Calculated properties

formula & system & functional & remark & ALD window upper limit (scan range 50–400 °C) [°C] \\
\hline
thermal ALD of Ir on Ir(111) from Ir(cod)Cp, then O3, then H2 & doses: 10 Pa for 2 s then 100 Pa for 10 s then 100 Pa for 10 s, with 5 s purges, cod: 1,5-cyclooctadiene & a mean-field microkinetic model on optB88-vdW//rev-vdW-DF2 (worse than guessing on published processes) & this model missed its lab check; the model has no sink for the precursor's carbon, so any that stays limits growth; no sign that the precursor is stable; near this end, the outcome rests on a by-product's vapour pressure, which is very unsure; near this end, etching may be this functional's error & 375 \\